DFT results

Formula	Symmetry	Case	Method	Remark	Result
CrAs2	Pnn2, #34	neutral interstitial copper (Cu_i), As-rich limit, 36-atom supercell	DFT-HSE06	doubtful: it includes the strain energy of another functional's geometry	energy of formation 2.66 eV
MgLaSn	I4/mmm, #139	-	PET-OMat-S (machine-learned potential)	-	bulk elastic modulus 50 GPa
Ta3W4Cr	P4/mmm, #123	-	DFT-PBEsol	-	volume per atom 15.8 Å³ per atom
AgInSe2	R-3m, #166	zinc atom occupying an indium lattice site (Zn_In), 1-in-7 replacement	DFT-HSE06	-	N(E) within ~0.4 eV of EF 0.294 states/eV per atom
CoFe(110)	Pm-3m, #221	4.0 Å thin film	PET-OMat-S (machine-learned potential)	-	surface energy σ 2.28 J m⁻²
CoPt5(010)	Cmmm, #65	17.4 Å thin film	DFT (LDA)	doubtful: it includes the strain energy of another functional's geometry	surface energy σ 2.30 J m⁻²
CuNi3Sn2Sb	Cm, #8	neutral copper vacancy defect (Vac_Cu), supercell size: 35 atoms, reference: pure elements	DFT (LDA)	doubtful: it includes the strain energy of another functional's geometry	energy of formation 0.63 eV
Ca5Mg	P-6m2	(11-20) surface, 7.6 Å film	DFT-r2SCAN	doubtful	N(E) within ~0.2 eV of EF 1.064 states/eV per atom
Ni4CuIn	F-43m, #216	neutral interstitial oxygen (O_i), supercell size: 24 atoms, reference: pure elements	DFT-HSE06	not the ground state; doubtful: it includes the strain energy of another functional's geometry	energy of formation -0.22 eV
Y2PdAg	Fm-3m, #225	lead atom occupying a silver lattice site (Pb_Ag), Pb doping level: 12.5%	DFT-PBEsol	-	N(E) within ~0.4 eV of EF 0.691 states/eV per atom
GaAl2BN4	I-4, #82	zinc atom occupying a gallium lattice site (Zn_Ga), 1-in-5 replacement	DFT-HSE06	-	calculated largest gap near EF 3.866 eV; calculated E_gap (HOMO-LUMO) 0.000 eV; net spin magnetisation per cell 1 μB; maximum atom-resolved spin moment 0.126 μB
Ti2WCo3Ge3	Amm2, #38	-	DFT-HSE06	-	N(E) within ~0.4 eV of EF 0.408 states/eV per atom; spin polarisation of the electronic states near the Fermi level 7.42 %; maximum atom-resolved spin moment 1.611 μB